Experiment gives unstrained As2Se3 (phase not stated) an electron mass of 0.36 m_e.
Task: estimate the LDA result for As2Se3 [C2/m, No. 12] (-1% strain applied along the [001] axis).
Answer: conduction-band effective mass 0.20 m_e